{"formula": "Nb3NiSe6", "sg": "P6322", "xc": "DFT (PBE)", "remark": "not the ground state", "DOS near E_F (about ±0.4 eV) [states/eV per atom]": 0.569, "spin polarization near the Fermi level [%]": -0.81, "largest local spin magnetic moment μ_spin [Bohr magnetons]": 0.720}
{"formula": "tetragonal Nb2ZrN3", "sg": "P4/mmm", "xc": "DFT (r2SCAN)", "DOS near E_F (about ±0.4 eV) [states/eV per atom]": 0.445}
{"formula": "hexagonal ZnLiC12", "sg": "P6/mmm", "xc": "DFT (PBEsol)", "DOS near E_F (about ±0.4 eV) [states/eV per atom]": 0.133, "VRH shear modulus G [GPa]": 71.57, "E_Hill [GPa]": 172.1, "single-crystal elastic constant C11 [GPa]": 683.4, "single-crystal elastic constant C12 [GPa]": 118.9, "single-crystal elastic constant C13 [GPa]": -0.74}
{"formula": "monoclinic TiW3S2Se6", "sg": "Pm", "xc": "GFN1-xTB (tight binding)", "DOS near E_F (about ±0.4 eV) [states/eV per atom]": 0.416}
{"formula": "monoclinic Ni4Pt3PdSi8", "sg": "Pm", "case": "P = 10 GPa", "xc": "RPBE", "DOS near E_F (about ±0.4 eV) [states/eV per atom]": 0.266}
{"formula": "ZrTi5N6", "sg": "C2/m", "case": "+1.2% uniaxial strain along [010]", "xc": "DFT (r2SCAN)", "DOS near E_F (about ±0.4 eV) [states/eV per atom]": 0.392}
{"formula": "orthorhombic Mn2Hg2N", "sg": "Cmmm", "xc": "DFT (LDA)", "DOS near E_F (about ±0.4 eV) [states/eV per atom]": 0.690, "largest local spin magnetic moment μ_spin [Bohr magnetons]": 3.202}
{"formula": "trigonal WTaS2Se2", "sg": "P3m1", "case": "+1.5% biaxial strain parallel to (0001)", "xc": "DFT (LDA)", "DOS near E_F (about ±0.4 eV) [states/eV per atom]": 0.348}